cubic zirconium nitride(001), d_slab = 11.4 Å; r2SCAN meta-GGA; surface energy γ 1.58 J/m²
CuPt-ordered GaAlAs2 [R3m], (11-20) surface, 4.0 Å film; BLYP; ionization potential (IP) 5.06 eV
LuIn3 [Pm-3m]; r2SCAN meta-GGA (remark: doubtful: it includes the strain energy of another functional's geometry); ΔHf -0.42 eV atom⁻¹
hcp cadmium; PW91; electronic density of states near the Fermi level (within about 0.4 eV) 0.270 states/eV per atom
hcp lithium(0001), d_slab = 20.0 Å; DFT (PBEsol); mean nearest-neighbour distance 2.997 angstrom; slab thickness between the outermost nuclei 17.16 angstrom; minimum distance between any two atoms 2.950 angstrom
ZnAlGaSe4 [I-4], In substituting for Ga, 1 in 5; r2SCAN meta-GGA; substitution energy E_sub 0.10 eV
ZnCdV2O7 [C2]; DFT (PBEsol); Hill-averaged shear modulus GH 23.94 GPa; E_Hill 66.63 GPa; max. Γ phonon freq. (computed cell) 902.9 cm⁻¹; ν (Hill average) 0.391; vL (polycrystal) 5.421 km/s; isotropic aggregate VS 2.290 km/s
Y3Sc2InN6 [P2/m]; r2SCAN meta-GGA; mean atomic volume 13.4 Å³/atom